Calculated properties

rev-vdW-DF2 gives adsorbed CH3C(O)CHC(C)O on Si-terminated CoSi2(111) (remark: the surface itself rearranges) a d_min(C–Si), adsorbate C to surface Si of 1.83 angstrom, a d_min(C–Co), adsorbate C to surface Co of 2.01 angstrom, a d_min(O–Si), adsorbate O to surface Si of 1.72 angstrom, a max. C-C bond length (adsorbate) of 1.49 angstrom and an intramolecular C–O bond length of the adsorbed species of 1.33 angstrom.
rev-vdW-DF2 predicts that CNH adsorbed on Si-terminated tetragonal WSi2(112) (remark: the surface itself rearranges) has a d_min(C–Si), adsorbate C to surface Si of 1.86 angstrom, a d_min(C–W), adsorbate C to surface W of 2.21 angstrom, a d_min(N–Si), adsorbate N to surface Si of 1.91 angstrom, a d_min(N–W), adsorbate N to surface W of 2.25 angstrom, an intramolecular C–N bond length of the adsorbed species of 1.44 angstrom and an intramolecular N–H bond length of the adsorbed species of 1.03 angstrom.